Computed values

half-Heusler YPdSb in F-43m / DFT (r2SCAN) / density: 7.41 g/cm³ / energy above competing phases: -141 meV/atom / cohesive energy: 4.83 eV/atom